r2SCAN gives MnFe14Ga [Cmmm] an average Bader volume of Mn of 11.5 Å3, an average Bader volume of Fe of 11.9 Å3 and an average Bader volume of Ga of 13.3 Å3.
r2SCAN+rVV10 gives Ba1 Pu1 S3 [Pnma, no. 62] an electron band mass of 5.70 m_0.
r2SCAN predicts that C2 N1 Nb6 [P-3m1, no. 164] has a density of states at the Fermi energy of 0.34 per eV per atom.
r2SCAN gives RhPt4 [I4/m] a d_NN(Pt–Pt) of 2.76 angstrom and a NN Rh–Pt separation of 2.77 angstrom.
r2SCAN predicts that Al2 In2 Sr1 [I4/mmm, no. 139] has an unscreened intraband plasma energy of 4.44 eV, a smallest principal value of unscreened ħω_p of 2.67 eV, a position of the lowest plasmon resonance of 11.62 eV, an opaque-surface solar absorptance α_sol of 37 %, a visible light transmittance of a 10 nm film of 14 % and a hyperbolic spectral bandwidth Δ(ħω) of 0.24 eV.
r2SCAN predicts that Fe8 Mo1 W3 [P3m1, no. 156] has a N(E_F) with SOC of 0.68 per eV per atom.
r2SCAN predicts that Pd7 Sn1 Te2 [I4/mmm, no. 139] has an average QTAIM charge of Pd of -0.19 e, an average QTAIM charge of Sn of 0.84 e and an average QTAIM charge of Te of 0.23 e.
r2SCAN shifted to the HSE06 gap gives Ca2(CN2)Cl2 [C2/m] an index of refraction along b at a wavelength of 589 nm of 1.71, a RI at 589 nm (26° from the c axis) of 1.72 and a n(589 nm) at 18° from the a axis of 2.01.
r2SCAN predicts that NdAuSb [P63/mmc] (remark: metallic, and in good metals electrons carry most of the heat) has a K/μ of 1.98, a longitudinal wave velocity of 3.58 km/s, a transverse acoustic velocity of 1.97 km/s, a v_m of 2.19 km/s, a θ_Debye of 221 K and a κ_min of 0.48 W/(m·K).
r2SCAN gives Bi2 Cu1 O6 Pd1 [P21/c, no. 14] a V/N of 12.7 Å³ per atom.
r2SCAN gives Rb2KNpF8 [I-4m2] a Np spin moment magnitude (with SOC) of 1.68 μ_B and a net spin magnetisation including spin-orbit coupling of 1.88 μB per formula unit.
r2SCAN gives Ag1 Al1 La1 Y1 [F-43m, no. 216] a N_5d(E_F) of La in states/(eV·La atom) of 1.31, a N_4f(E_F) of La in states/(eV·La atom) of 0.078, a N_4d(E_F) of Y in states/(eV·Y atom) of 1.28, a N_4d(E_F) of Ag in states/(eV·Ag atom) of 0.13 and a N_3p(E_F) of Al in states/(eV·Al atom) of 0.24.
r2SCAN predicts that Ce1 Np3 S4 [Cmmm, no. 65] has a V/N of 22.9 Å³ per atom.
r2SCAN+U gives Cl2 F4 Fe1 Na2 [C2/m, no. 12] a net spin moment of 0.00 μB per atom.
r2SCAN predicts that VCrRuGa [F-43m] has an elastic modulus c11 of 278 GPa, an elastic modulus c12 of 144 GPa and an elastic modulus c44 of 131 GPa.
r2SCAN predicts that Ca2 Ga4 In1 Ir3 [P-4m2, no. 115] has a main component V_zz of the EFG tensor at Ca of 2.24 ×10²¹ V/m², an asymmetry parameter η of the Ca EFG tensor of 0.08, a magnitude of the Ca quadrupole coupling constant of 2.21 MHz, a highest ν_NQR(Ca) of 0.474 MHz, a main component V_zz of the EFG tensor at In of 6.77 ×10²¹ V/m² and an asymmetry parameter η of the In EFG tensor of 0.00.
r2SCAN gives C2 Cr4 Ga1 S1 [P-6m2, no. 187] a main component V_zz of the EFG tensor at S of 4.06 ×10²¹ V/m², an asymmetry parameter η of the S EFG tensor of 0.00, a magnitude of the S quadrupole coupling constant of 6.82 MHz and a highest ν_NQR(S) of 3.41 MHz.
r2SCAN predicts that Al5 Cu6 La1 [Fddd, no. 70] has a main component V_zz of the EFG tensor at La of 4.35 ×10²¹ V/m², an asymmetry parameter η of the La EFG tensor of 0.16, a magnitude of the La quadrupole coupling constant of 21.6 MHz and a highest ν_NQR(La) of 4.63 MHz.
r2SCAN predicts that Rh1 Ru2 Sc4 Sn1 [R-3m, no. 166] has an E_f of -0.73 eV/atom.
r2SCAN predicts that Ba7 Na3 Rh2 [Cmmm, no. 65] has an average Bader volume of Na of 56.7 Å3, an average Bader volume of Ba of 46.1 Å3 and an average Bader volume of Rh of 45.0 Å3.
r2SCAN predicts that Al1 Fe2 W1 [P4/mmm, no. 123] has a Néel temperature of 577 K, a magnetic ordering temperature in the mean-field approximation of 958 K, an asymptotic Curie temperature of -883 K, a spin-wave bandwidth of 410 meV and a maximum magnon velocity v_max of 89 km/s.
r2SCAN+U predicts that H4 Ni5 O12 V2 [C2/m, no. 12] has an E_f of -1.61 eV/atom.
r2SCAN+rVV10 predicts that Y4Sb3S [Cmmm] has a reflectance (λ = 450 nm) of 36 %, a reflectance (λ = 550 nm) of 36 %, a reflectance (λ = 633 nm) of 35 % and a reflectance (λ = 650 nm) of 35 %.
r2SCAN+U predicts that Ba2 Mg1 O14 Si4 V2 [P1, no. 1] has an elastic modulus c45 of -4.8 GPa, an elastic modulus c46 of -4.4 GPa and an elastic modulus c56 of 0.7 GPa.